Simulation summary

* the reaction CH3OH* → CH3* + OH* on Ru/Si-terminated CsCl-type RuSi(110): harmonic transition-state theory on optB88-vdW//rev-vdW-DF2 (remark: the same calculation in rev-vdW-DF2 missed its lab check on barriers) lg(k_fwd/s⁻¹) at 200 °C 1.8, lg(k_fwd/s⁻¹) at 300 °C 4.1, lg(k_fwd/s⁻¹) at 400 °C 5.7, 300 °C reverse rate constant per site at unit coverages, log10(k/s⁻¹) -1.8, log10 of the reactive sticking probability at 300 °C -7.2
* wurtzite GaN co-doped with Sr (4.17% of cation sites) and Sn (4.17% of cation sites), single-domain, fully relaxed Ga44Sr2Sn2N48 supercell, one special quasi-random structure: r²SCAN (remark: not checked against measurements) stiffness matrix element C11 325 GPa, stiffness matrix element C12 126 GPa, stiffness matrix element C13 97 GPa, stiffness matrix element C33 350 GPa, stiffness matrix element C44 87 GPa
* reaction Ru(PhEt)(chd)* → Ru(cyclo[CH2CHCHCHCHCH])(PhEt)* + H* on Ru(10-15), PhEt: ethylbenzene, chd: 1,3-cyclohexadiene: harmonic transition-state theory on optB88-vdW//rev-vdW-DF2 (remark: the same calculation in rev-vdW-DF2 missed its lab check on barriers) 300 °C reverse rate constant per site at unit coverages, log10(k/s⁻¹) 7.0, log10 of the reactive sticking probability at 300 °C 0.0
* amorphous HfO2 with 6.7 F/nm², ligand transfer F* + SiBr4 → Br* + SiFBr3, which hands Br to a top Hf atom (originally bonded to 5 F and 1 O), 1.19 nm² supercell: ωB97M-V//r2SCAN+rVV10 (remark: r2SCAN+rVV10 missed its lab check on barriers; a higher saddle may lie on the way; one patch of a glass that a learned potential made; the barrier may be largely the molecule's release from another site; the surface is metastable, as it has a lower form) barrier height measured from the adsorbed state 0.86 eV, transition-state energy relative to the separated reactants 0.03 eV, reverse barrier from the adsorbed products 0.99 eV, maximum energy climb along the path through desorption, from any state to a later one 0.86 eV